Computed values

near-interface oxygen vacancy in a-Al2O3/a-SiO2, layer: amorphous Al2O3, distance from interface 2: 1.2 Å, bonded atoms: 2 Al | TASK (remark: one site in one model; shallow levels aren't counted; includes a wider rearrangement of the stack; a lower structure may be missing) | stable charge with the Fermi level at the VBM of amorphous Al2O3 2 e | stable charge with the Fermi level at the CBM of amorphous Al2O3 0.00 e